At the HSE06 ΔSCF on r2SCAN+rVV10 geometries level, a surface O atom (bonded to 3 Hf; 3.9 Å below the adsorbate-free surface's top heavy atom) beside intact adsorbed NbCl5 on amorphous HfO2 with 6.7 OH per nm² (coverage 0.84 per nm²) (remark: its lab check passed, but had no case like this; one small patch, and a learned potential made the glass; a bond of the surface opens) shows a BE(O 1s) relative to E_vac of the surface prior to adsorption (single-line experimental calibration) of 534.19 eV and an O 1s binding energy shift relative to the substrate peak of -0.16 eV.
According to PBEsol, the band of the rock of CH3 bonded to C (mixed with the C-C stretch of CH3 bonded to C; symmetric N-C stretch of CH2 bonded to C and N; the 3rd highest in wavenumber of 7 such; one mode per cell) at the reacting site after the step O-H* + Hf(NEt2)4 → O-Hf(NEt2)3* + HNEt2 on hydroxylated α-cristobalite SiO2(101) (single silanols, 4.9 OH/nm²) (1.6 nm² cell) (remark: not checked against measurements; the product may have lower forms; rough, from few k-points) has a total in-plane IR intensity per cell (both components added) of 45 km/mol.